Computed values

4H-SiC, interstitial iridium (Ir_i), total magnetic moment 0 μB for q = +1 and 1 μB for q = 0 by r2SCAN (remark: such energies were too low in their lab check) => Eem for electron capture at q = +1 (vertical, if radiative) 0.72 eV, E_opt (vertical), electron photoionization to the conduction band from charge 0 1.95 eV, classical (Franck-Condon) emission energy for radiative hole capture at charge 0 0.66 eV, vertical optical transition energy for hole ionization at q = +1 1.89 eV
monoclinic HfO2, hafnium self-interstitial (Hf_i), net magnetization 1 μB (q = +1), 0 μB (q = 0), metastable geometry for q = 0 by DD-r²SCAN (remark: such values missed their lab check) => Eem for electron capture at q = +1 (vertical, if radiative) 0.43 eV, E_opt (vertical), electron photoionization to the conduction band from charge 0 1.90 eV